Simulation summary

r²SCAN run on AlAs₂N₃ in R3 (remark: doubtful: it includes the strain energy of another functional's geometry) finished: heat of formation = 0.26 eV per atom